DFT results

hybrid DFT (HSE06) predicts that molecular N2 at an interstitial site in a-In-Ga-O (In:Ga atomic ratio 1:1) (averaged over sites neighbouring voids) (remark: a learned potential made the glass; not checked against measurements; a lower hop is often missed; one hop doesn't show how mobile it is) has a minimum Ea for one intersite jump of N2 (q = 0) of 2.07 eV.
DD-PBE0 predicts that an O vacancy holding one H in amorphous In-Mg oxide (In:Mg = 5:1) (mean over sites) (remark: a learned potential made the glass; not checked against measurements) has an Ea,min of the single hop from H on metal to hydroxyl, q = +1 of 1.14 eV.
DD-PBE0 gives fluorine interstitial (F_i) in a-In-Ga-Zn-O with In:Ga:Zn = 3:1:1 (site mean) (remark: a learned potential made the glass; not checked against measurements; a lower hop is often missed; one hop doesn't show how mobile it is) a lowest single-hop migration barrier of F, charge -1 of 0.90 eV.
HSE06 (relaxed in HSE06) gives chlorine substituting for oxygen in amorphous indium zinc oxide with In:Zn = 2:1 (site mean) (remark: a learned potential made the glass; not checked against measurements; only 4 of 8 sites gave a value; a lower hop is often missed; one hop doesn't show how mobile it is; the sites that gave a value needn't be typical) a lowest single-hop migration barrier of Cl, charge +1 of 1.57 eV.
hybrid DFT (HSE06) gives an interstitial N2 in amorphous InGaZnO_x (In:Ga:Zn = 1:1:2) (averaged over sites neighbouring voids) (remark: a learned potential made the glass; not checked against measurements; a lower hop is often missed; one hop doesn't show how mobile it is) a minimum Ea for one intersite jump of N2 (q = 0) of 1.97 eV.
HISS predicts that chlorine interstitial (Cl_i) in a-In-Ga-Zn-O with In:Ga:Zn = 2:2:1 (site mean) (remark: a learned potential made the glass; not checked against measurements; a lower hop is often missed; one hop doesn't show how mobile it is) has a lowest single-hop migration barrier of Cl, charge -1 of 1.48 eV.
DFT (r2SCAN) predicts that fluorine interstitial (F_i) in a-In-Ga-Zn-O with In:Ga:Zn = 1:3:6 (site mean) (remark: a learned potential made the glass; not checked against measurements; a lower hop is often missed; one hop doesn't show how mobile it is) has a lowest single-hop migration barrier of F, charge -1 of 0.81 eV.
HISS gives interstitial O in non-crystalline In-Zn oxide of metal ratio In:Zn = 1:5 (site mean) (remark: a learned potential made the glass; not checked against measurements; it may sooner change its charge at most sites; a lower hop is often missed) a lowest single-hop barrier (charge -2, the spare oxide ion moves on) of 1.15 eV and a lowest single-hop barrier (charge 0, the O-O bond passes to another pair of O) of 1.71 eV.
DD-PBE0 predicts that hydrogen interstitial (H_i) in a-Ga-Sn-Zn-O with Ga:Sn:Zn = 1:2:4 (site mean) (remark: a learned potential made the glass; not checked against measurements) has a lowest one-hop O–O proton transfer barrier, q = +1 of 0.75 eV and a smallest activation energy for an elementary H jump between metal cations, charge state -1 of 0.86 eV.
DFT (r2SCAN) gives hydrogen interstitial (H_i) in a-In-Ga-Sn-O with In:Ga:Sn = 1:1:1 (site mean) (remark: a learned potential made the glass; not checked against measurements) a lowest one-hop O–O proton transfer barrier, q = +1 of 0.75 eV.
hybrid DFT (HSE06) predicts that single hydrogen atom at an oxygen vacancy site in amorphous In-Ga-Zn oxide, cation ratio In:Ga:Zn = 10:1:1 (site with 3 In neighbours, averaged over 4 sites) (remark: a learned potential made the glass; not checked against measurements; in r2SCAN it would probably ionise first at some sites) has a smallest activation energy for an elementary H jump between metal cations, charge state +1 of 1.87 eV.
hybrid DFT (HSE06) predicts that interstitial O in amorphous In-Ga-Zn oxide (In:Ga:Zn = 2:1:3) (mean over sites) (remark: a learned potential made the glass; not checked against measurements; it may sooner change its charge at some sites; a lower hop is often missed; the sites that gave a value needn't be typical) has a lowest single-hop barrier (charge -2, the spare oxide ion moves on) of 0.98 eV.
DFT (r2SCAN) predicts that interstitial O in a-InGaZnO4 cooled at a rate of 3 K ps⁻¹ (site mean) (remark: a learned potential made the glass; not checked against measurements; it may sooner change its charge at some sites; a lower hop is often missed) has a lowest single-hop barrier (charge -2, the spare oxide ion moves on) of 0.74 eV.